Calculated properties

* C2 Mo1 Si1 (112̄0) (No. 186), 7.8 Å film: PBE mean distance to the closest neighbouring atom 1.894 Å, slab thickness between the outermost nuclei 6.562 Å, shortest interatomic distance 1.800 Å
* β-InSe, freestanding sheet, 1 layer: rVV10 energy of cleavage 0.31 J/m2
* corundum-type In₂S₃ (0001), 8.7 Å film: HSE06@PBE ionization potential (IP) 7.44 eV
* Ba2 La1 Nb1 O6 (010) (No. 12), 6.1 Å film: PBE E_surf 0.83 J/m2